DFT results

At the B3LYP-D4/C-PCM level, the third intermediate in the aqueous cleavage of the Si-O bond of Si(OSiH3)F2-OSiH3 (a cluster model of SiO2) by acid hydrolysis with H3O⁺ (1 further explicit water, etchant at 1 mol/L, associative path; at this point: adduct) shows a Si–O(leaving group) distance of 1.611 Å.
At the B3LYP-D4/C-PCM level, the intermediate in the aqueous cleavage of the Si-O bond of Si(CH3)(OH)2-OSiH3 (a cluster model of a low-k organosilicate) by water (no further explicit waters, etchant at 1 mol/L, associative path; at this point: adduct) shows a Si–O(leaving group) distance of 1.748 Å.
At the B3LYP-D4/C-PCM level, the aqueous intermediate for Si-O bond scission in the low-k SiCOH cluster model Si(OSiH3)(CH3)2-OSiH3 by H2PO4⁻ (3 further explicit waters, etchant at 1 mol/L, associative path; at this point: adduct) shows a Si–O(leaving group) distance of 1.813 Å.
According to B3LYP-D4/C-PCM, the third intermediate in the aqueous cleavage of the Si-O bond of Si(OH)F2-OSiH3 (a cluster model of SiO2) by acid hydrolysis with H3O⁺ (2 further explicit waters, etchant at 1 mol/L, associative path; at this point: adduct) has a Si–O(leaving group) distance of 1.902 Å.
At the B3LYP-D4/C-PCM level, IM2 in H2O-driven scission of the Si–O bond of the SiO2 model cluster Si(OH)F2–OSiH3 in water (2 further explicit waters, in pure water, associative path; at this point: adduct) shows a Si–O(leaving group) distance of 1.873 Å.
At the B3LYP-D4/C-PCM level, the first transition state in the aqueous cleavage of the Si-O bond of Si(OH)2-O in the ring Si(OH)2O(SiH2O) (a cluster model of strained SiO2) by HF2⁻ with NH4⁺ (3 further explicit waters, etchant at 1 mol/L, its parts already together, associative path; at this point: Si-F forms and H transfer) shows a Si–O(leaving group) distance of 1.706 Å, an abs(ν_imag) of 158 cm⁻¹, a bond-forming Si–F distance of 2.285 Å and a bond angle between the attacking and departing groups of 78 deg.
According to B3LYP-D4/C-PCM, the first intermediate in the aqueous cleavage of the Si-O bond of Si(NH2)2(OH)-OSiH3 (a cluster model of silicon oxynitride) by F⁻ with NH4⁺ (3 further explicit waters, etchant at 1 mol/L, its parts already together, associative path; at this point: adduct) has a Si–O(leaving group) distance of 1.741 Å.
According to B3LYP-D4/C-PCM, the third intermediate in the aqueous cleavage of the Si-O bond of Si(OH)F2-OH by water (3 further explicit waters, in pure water, associative path; at this point: adduct) has a Si–O(leaving group) distance of 1.847 Å.
At the B3LYP-D4/C-PCM level, the fifth transition state in the aqueous cleavage of the Si-O bond of Si(OH)F2-OSiH3 (a cluster model of SiO2) by F⁻ (4 further explicit waters, etchant at 1 mol/L, associative path; at this point: Si-O breaks) shows a Si–O(leaving group) distance of 2.538 Å and an abs(ν_imag) of 34 cm⁻¹.
According to B3LYP-D4/C-PCM, the first intermediate in the aqueous cleavage of the Si-O bond of Si(OSiH3)(OH)2-OH (a cluster model of SiO2) by F⁻ with NH4⁺ (3 further explicit waters, etchant at 1 mol/L, its parts already together, associative path; at this point: adduct) has a Si–O(leaving group) distance of 1.704 Å, a Si-F bond length (entering group) of 1.758 Å and a bond angle between the newly attached and departing groups of 88 deg.
At the B3LYP-D4/C-PCM level, the second transition state in the aqueous cleavage of the Si-O bond of SiF3-OTi(OH)3 (a cluster model of a silicate of Ti) by water (3 further explicit waters, in pure water, associative path; at this point: H transfer) shows a Si–O(leaving group) distance of 1.761 Å and an abs(ν_imag) of 578 cm⁻¹.
At the B3LYP-D4/C-PCM level, the third transition state in the aqueous cleavage of the Si-O bond of Si-OH at a corner of the cube Si8O12, whose other corners bear H (a cluster model of SiO2) by H3PO4 (3 further explicit waters, etchant at 1 mol/L, associative path; at this point: Si-O breaks) shows a Si–O(leaving group) distance of 2.350 Å and an abs(ν_imag) of 118 cm⁻¹.